Task: estimate the r2SCAN+rVV10 result for Bi3 Cu3 Si2 (space group P1, no. 1).
Answer: ρ<sub>calc</sub> 8.35 g/cc, E<sub>hull</sub> (compound itself excluded from the hull) 77 meV/atom, cohesive energy per atom 3.67 eV per atom and density of states at the Fermi energy 0.20 per eV per atom

Task: estimate the r2SCAN result for ordered Ba<sub>1.5</sub>Ca<sub>0.5</sub>SiO<sub>4</sub> (space group P-3m1, no. 164).
Answer: elastic shear modulus 52 GPa and E 132 GPa

Task: estimate the r2SCAN+U result for Ga1 In1 Ni2 O5 (space group P1, no. 1) (remark: the magnetic order is undecided).
Answer: max. atomic moment 1.71 μ_B, spontaneous magnetization 0.00 T and E(lowest non-FM order) − E(FM) -52.5 meV per magnetic atom

Task: estimate the r2SCAN+rVV10 result for Co1 Ga1 Sb3 Sn2 (space group Pmmm, no. 47).
Answer: formation energy per atom 0.05 eV per atom